DFT-PBEsol gives Co10Fe3Mn [Pm, monoclinic] (remark: doubtful) a density of states within about 0.4 eV of the Fermi energy of 1.319 states/eV per atom, a spin polarisation of the electronic states near the Fermi level of -31.18 %, a highest spin moment of any atom of 1.670 μB and a mixing energy relative to Mn2Co5 and Fe2Co5 in the R-3m structure of -10.41 meV atom⁻¹. DFT (r2SCAN) predicts that Fe3IrTi4 [P4/mmm, tetragonal] (remark: doubtful) has a density of states within about 0.4 eV of the Fermi energy of 0.537 states/eV per atom, a spin polarisation of the electronic states near the Fermi level of 19.63 % and a highest spin moment of any atom of 1.457 μB. DFT (LDA) predicts that a (1 1 0)-oriented surface of Ag2Cu7 [I4/mmm, tetragonal] (film 3.9 angstroms in thickness) has an E_vac − E_F of 5.1 eV. hybrid DFT (HSE06) predicts that Au4SnGeSb2 [Imma] has an atomic volume of 22 A^3/atom.